DFT results

According to r²SCAN+rVV10, ScZrSb (space group I4/mmm) has a net magnetic moment of 0.00 μB/atom.
According to r²SCAN+U, harmonic, zircon-type LuVO4 (space group I41/amd) (element: V) has a root-mean-square displacement of V along one axis at 298 K by r2SCAN+U of 0.065 Å.